formula  case  method  remark  calculated electronic band gap [eV]
rutile TiO$_2$ with 4 Ti replaced by Al and 4 by Sb in a supercell of 8 formula units  lowest-energy configuration found, relaxed to zero stress, space group P$\bar{4}$21m  HSE06 on r²SCAN+rVV10 geometries  not checked against measurements  3.7